Simulation summary

| Formula | Space group | System | Method | Remark | Surface energy γ [J/m^2] |
|---|---|---|---|---|---|
| TaW₂Mo (010) surface | Immm | 4.5 Å film | DFT (PBEsol) | - | 3.27 |
| SrPtZn (010) surface | Pnma | 4.4 Å film | HSE03+SOC | doubtful: it includes the strain energy of another functional's geometry | 0.64 |